Formula	System	Method	Remark	Result
bare GaAs(110)	surface As atom (bonded to H and 3 Ga; 0.3 Å below the adsorbate-free surface's top heavy atom) beside the adsorbed product of the step NH3 → NH2* + H* (NH3 dissociates at a bond to H), coverage 0.74 per nm²	r2SCAN ΔSCF on r2SCAN+rVV10 geometries	its lab check passed, but had no case like this; the product may have lower forms	As 3d5/2 binding energy shift relative to the substrate peak 0.61 eV; initial-state component of the As 3d5/2 binding energy shift with respect to the substrate line 0.20 eV; core-hole screening contribution to the As 3d5/2 BE shift relative to the substrate signal 0.41 eV
clean In0.5Ga0.5As(110)	surface As atom (bonded to H, 2 Ga and In; 0.6 Å below the adsorbate-free surface's top heavy atom) beside reacted HBr (split into Br (on In) and H (on As)), surface concentration Γ = 0.69 nm⁻²	PBEsol ΔSCF on r2SCAN+rVV10 geometries	its lab check passed, but had no case like this; the alloy is an ordered stand-in; other products may be lower	As 3d5/2 binding energy shift relative to the substrate peak 0.63 eV